First-principles data

Crystal, Symmetry, Case, Functional, Remark, Calculated min. direct gap [eV]
CdZnO2, R3m, -, DFT (PBE), doubtful: the gap is so narrow that the bands may be crossed or inverted, 0.018
Mg₂ZnO₃ (010), "C2/m, monoclinic", 4.5 Å thick film, HSE06@PBE, -, 2.492